Computed values

With vdW-DF2, we obtain for TiWCu in P4/nmm, No. 129 a formation enthalpy of -0.1 eV per atom. Calculations on SrAg2SiS3Se in P1 with HSE06 yield a formation enthalpy of -1.0 eV per atom.